Computed values

tetragonal Ga$_2$Co (P4/mmm); LDA; calculated electronic band gap 0.00 eV
C2H8Cl2N4Te2Zn (P-1); rVV10; m$_e$* 1.74 m_e